{"compound": "first transition state in the aqueous cleavage of the Si-O bond of Si(OH)3-OAl(OH)2(H2O) (a cluster model of a silicate of Al) by OH⁻", "system": "3 further explicit waters, etchant at 1 mol/L, associative path; at this point: Si-O forms and 2 H transfers", "method": "B3LYP-D4/C-PCM", "Si-O bond distance (bond to the leaving group) [angstrom]": 1.690, "imaginary frequency magnitude [cm⁻¹]": 240, "d(Si–O) of the forming bond [angstrom]": 1.841, "angle between the incoming and leaving groups at the reaction center [deg]": 91}
{"compound": "Ca-doped m-ZrO2 (P21/c), 3.12 cat% Ca, with 1.56% compensating O vacancies", "system": "coherent with the (111) plane of the polar phase at +2% biaxial strain, in its own most stable orientation, one SQS supercell (Zr31CaO63)", "method": "LDA", "remark": "not checked against measurements", "tr(ε^S)/3 (static, relative)": 20.5, "ε_⊥ at constant strain (long axis ≈55°, twofold axis ≈55° to the film normal, normal within the obtuse monoclinic angle)": 21.2, "mean electronic dielectric constant": 5.39, "lowest principal static dielectric constant at constant strain": 17.6, "intermediate principal low-frequency dielectric constant at constant strain, ionic plus electronic": 21.4, "maximum principal value of the clamped static dielectric tensor (constant strain)": 22.4}
{"compound": "Cu2O(100) with 5.6 bridging OH per 100 Å² (model for the native oxide on copper)", "system": "H2 adsorbed on a full inhibitor layer of 3-hexyne (bound by hexyne + H* → C6H11*; 2.8 per nm²), simulation cell cross-section 1.43 nm²", "method": "transition-state theory on HSE06-D3(BJ)//r2SCAN+rVV10", "remark": "r2SCAN+rVV10 missed its lab check on layers' densities and losses", "decadic logarithm of the molecular desorption rate constant in s⁻¹ at 450 °C": 13.1}
{"compound": "Al2O3", "system": "Al primary knock-on atom (PKA), corundum phase, 190 atoms, 0 K, recoil atom 6-fold coordinated by O, initial velocity at ≈3° to [11-20] and 29° to the vector toward a coordinating atom, along a line passing 0.2 Å from the Al atom 4.8 Å in front", "method": "r2SCAN molecular dynamics", "peak displacement of the struck atom (11.9 eV recoil) [angstrom]": 1.11, "peak displacement of the struck atom (17.2 eV recoil) [angstrom]": 1.70, "peak displacement of the struck atom (20.6 eV recoil) [angstrom]": 1.85, "peak displacement of the struck atom (24.8 eV recoil) [angstrom]": 1.98, "peak displacement of the struck atom (29.7 eV recoil) [angstrom]": 2.11, "peak displacement of the struck atom (35.7 eV recoil) [angstrom]": 2.24}